* a-SiO2 (4.1 OH/nm²), bis(ethylbenzene)molybdenum adsorbed, 1.45 nm² supercell: r2SCAN+rVV10 (remark: one patch of a glass that a learned potential made; the slab has a lower form) shortest molybdenum–hydrogen distance, from the molecule to the surface 2.83 Å, net Bader charge of the adsorbed molecule 0.12 e
* amorphous Al2O3 with 7.2 OH per nm², Mo(C6H6)2 adsorbed, 1.11 nm² cell: r2SCAN+rVV10 (remark: one patch of a glass that a learned potential made; the slab has a lower form) shortest molybdenum–hydrogen distance, from the molecule to the surface 2.88 Å, net Bader charge of the adsorbed molecule 0.03 e